Simulation summary

bare Ru(0001) surface, reaction EtOH → C2H5O* + H* (by C-H scission; EtOH = ethanol), 1.01 nm² slab cell, gas phase at 10 Pa / transition-state theory on optB88-vdW//r²SCAN+rVV10 (remark: r2SCAN+rVV10 missed its lab check on sticking probabilities; assumes that the H is carried off) / log10 of the net turnover frequency in s⁻¹ at 150 °C, neglecting competing reactions: 2.6 / log10 of the net turnover frequency in s⁻¹ at 250 °C, neglecting competing reactions: 2.1 / log10 of the net turnover frequency in s⁻¹ at 350 °C, neglecting competing reactions: 1.7 / log10 of the net turnover frequency in s⁻¹ at 450 °C, neglecting competing reactions: 1.5
bare Cu(111), reaction Hf(NEtMe)4 → Hf(NEtMe)3* + NEtMe* (Hf(NEtMe)4 = tetrakis(ethylmethylamido)hafnium) at a full inhibitor layer of ethanol (bound by EtOH → C2H5O* + ½ H2; 4.7 per nm²), 1.48 nm² cell, gas at 10 Pa / transition-state theory on optB88-vdW//r²SCAN+rVV10 (remark: not checked against measurements; a product has no bond to the surface, and might desorb; from a constrained structure, not a true saddle; includes a rearrangement of the surface; the inhibitors move aside, over an unknown barrier; with estimated vibrations) / log10 of the net turnover frequency in s⁻¹ at 150 °C, neglecting competing reactions: -6.2 / log10 of the net turnover frequency in s⁻¹ at 250 °C, neglecting competing reactions: -6.3 / log10 of the net turnover frequency in s⁻¹ at 350 °C, neglecting competing reactions: -7.6
amorphous Si3N4 with 4.3 NH2 and 4.3 NH per nm², reaction [C2H3O2]* + WCl5 → Cl* + [C2H3O2]WCl4 at a full inhibitor layer of acetic acid (bound by AcOH + NH2* → C2H3O2* + NH3; 4.3 per nm²), 1.16 nm² cell, gas at 10 Pa / transition-state theory on rev-vdW-DF2//r²SCAN+rVV10 (remark: not checked against measurements; its edge-sharing tetrahedra may be unusually reactive; one patch of a glass that a learned potential made; the slab has a lower form; with estimated vibrations) / log10 of the net turnover frequency in s⁻¹ at 250 °C, neglecting competing reactions: -4.6 / log10 of the net turnover frequency in s⁻¹ at 400 °C, neglecting competing reactions: -3.7 / log10 of the net turnover frequency in s⁻¹ at 550 °C, neglecting competing reactions: -3.1
a-SiO2 (4.1 OH/nm²), reaction O-H* + Hf(NMe2)4 → O-Hf(NMe2)3* + HNMe2 (Hf(NMe2)4 = tetrakis(dimethylamido)hafnium) at a full inhibitor layer of 2,2,6,6-tetramethyl-3,5-heptanedione (enol) (bound by Hthd + OH* → C11H19O2* + H2O; 1.4 per nm²), 1.45 nm² slab cell, gas phase at 10 Pa / transition-state theory on r²SCAN+rVV10 (remark: not checked against measurements; from a constrained structure, not a true saddle; one patch of a glass that a learned potential made; the reference layer relaxed to a lower form; the slab has a lower form; with estimated vibrations) / log10 of the net turnover frequency in s⁻¹ at 150 °C, neglecting competing reactions: -10.3 / log10 of the net turnover frequency in s⁻¹ at 250 °C, neglecting competing reactions: -9.4 / log10 of the net turnover frequency in s⁻¹ at 350 °C, neglecting competing reactions: -8.7